r2SCAN run on Ba3Sc2NbO9 in #164 finished: elastic constant (C11) = 250 GPa, elastic constant (C12) = 89.8 GPa, elastic constant (C13) = 95.9 GPa, elastic constant (C33) = 257 GPa, elastic constant (C44) = 90.8 GPa, elastic constant (C14) = -4.6 GPa
HSE06 run on Ba2AlTaO6 in #166 finished: calculated band gap = 4.88 eV